First-principles data

| Formula | System | Theory | Remark | Fermi contact coupling of 73Ge at the atom carrying the most spin, charge state 0 [MHz] |
|---|---|---|---|---|
| interstitial H near the interface of SiO2 on Si0.5Ge0.5(001) strained to Si | 1.1 Å into the amorphous SiO2 from interface 2, bonded to 2 Si at charge +1, bonded to 1 Si at charge -1 | DFT-HSE06 | one site in one model; its rebonding leaves an atom further out short of a bond; this method missed its lab check | -97.4 |